Simulation summary

Formula & Space group & System & Theory & Remark & Result & observed \\
\hline
In6AsSb5 & Amm2 & neutral Sb-on-In antisite (site 2 of 4), 24-atom cell & HSE06 & doubtful & density of states within about 0.4 eV of the Fermi level 0.296 states/eV per atom & - \\
Al3Cu2Sc & P6/mmm, no. 191 & neutral Cu vacancy defect (VCu), pure-element reservoirs, 36-atom supercell & HSE06 & doubtful: it includes the strain energy of another functional's geometry & formation energy 0.73 eV & - \\
CoIr5Cu2Al6 & Pm & - & PBEsol+DMFT & - & largest lasting moment of a d shell in the paramagnet 0.481 μB; largest instantaneous moment of a d shell 1.532 μB; mass enhancement of the quasiparticles 1.199 & - \\
Cd4SeS3 & Amm2 & - & HSE06 & - & energy of mixing from CdSe and CdS in the P42/mnm structure 4.678 meV/atom & - \\
MnLaSiN & P4/nmm, no. 129 & vanadium-for-Mn substitution, substituted fraction x = 1/8 & r²SCAN & doubtful & lattice constant a 3.849 Å; lattice constant c 8.730 Å; mean distance from the doped site to its 4 nearest neighbours 2.486 Å; change in volume per atom 1.455 % & - \\
TiNb3C2Ge2 & P3m1, no. 156 & - & optB88-vdW & - & density of states within about 0.4 eV of the Fermi level 0.476 states/eV per atom & - \\
PbRb2O3 & Pnma, no. 62 & Ga-for-Pb substitution (GaPb), substituted fraction x = 1/4 & r2SCAN+rVV10 & - & net spin moment of the cell 1 μB; largest spin moment on one atom 0.688 μB & - \\
Sr2LaAg6 & P6/mmm & (10-10) surface, 7.1 Å film & r²SCAN & doubtful & density of states within about 0.2 eV of the Fermi level 0.540 states/eV per atom & - \\
InCaCsBr6 & P312, no. 149 & - & r2SCAN+D4 & doubtful & hole mass (harmonic mean over directions) 4.331 m_e & - \\
AgPtY2 & P4/mmm, no. 123 & - & PBEsol & - & density of states within about 0.4 eV of the Fermi level 0.695 states/eV per atom & - \\
NiCuMg2Ge2 & - & slab model of the (010) surface, approximately 12 Å in thickness, {001}-oriented in the parent tetragonal frame, indium in place of the outermost magnesium & mBEEF & doubtful & density of states within about 0.2 eV of the Fermi level 0.546 states/eV per atom & - \\
CdO & P63/mmc & (0001) surface, 7.1 Å film & HSE06 & - & mean distance to the nearest neighbour 2.227 Å; distance between the film's outermost nuclei 4.755 Å; shortest distance between two atoms 2.227 Å & - \\
(0 0 1)-oriented BeCsF3 surface & P2_12_12_1, no. 19 & 6.5 Å thick layer & HSE06 & - & electron affinity 0.54 eV & - \\
(11-20)-oriented Sn6InCu3Au2 surface & R-3, no. 148 & 3.7 Å thick layer & HSE12s & - & calculated band gap 0.00 eV & - \\
Ga3Zn8Sr3 & C2/m, no. 12 & neutral Zn vacancy defect (VZn) (6-fold site), pure-element reservoirs, 28-atom supercell & WC & doubtful: it includes the strain energy of another functional's geometry & formation energy 1.00 eV & - \\
Pt5Ru3 & P4/mmm, no. 123 & - & PET-OMat-S (machine-learned potential) & without LO-TO splitting & highest zone-center phonon frequency 204 cm⁻¹ & - \\
Mo3WSe4Te4 & Cm, no. 8 & nanosheet, 3-layer stack & HSEsol & doubtful & ionization potential 5.91 eV & - \\
K5H4F & Immm, no. 71 & - & PBEsol & - & volume 21.1 Å³ per atom & - \\
AgAu8 & I4/mmm, no. 139 & - & EAM (force field) & without LO-TO splitting & highest zone-center phonon frequency 135 cm⁻¹ & - \\
SbS2 & C2/m, no. 12 & - & HSE06+D3 & - & volume 24.3 Å³ per atom & - \\
AuLaSrSTe2 & Cmcm, no. 63 & neutral La on the Au site (LaAu), pure-element reservoirs, 36-atom supercell & r²SCAN & - & formation energy -0.42 eV & - \\
GaInHf6N & P3m1, no. 156 & - & HSE06 & doubtful: it includes the strain energy of another functional's geometry & formation energy -0.55 eV per atom & - \\
(0 1 0)-oriented ordered InAs0.4Sb0.6 surface & Cm, no. 8 & 6.7 Å thick layer & HSE12 & - & calculated smallest direct gap 1.334 eV & bulk InAs0.4Sb0.6 (alloy, F-43m): optical gap 0.1 eV (298 K, approximate composition of gap minimum; may be raised by Moss-Burstein shift, optical absorption) \\
FeMo3Ta2 & R-3m, no. 166 & - & MS1 & doubtful: it includes the strain energy of another functional's geometry & formation energy 0.06 eV per atom & - \\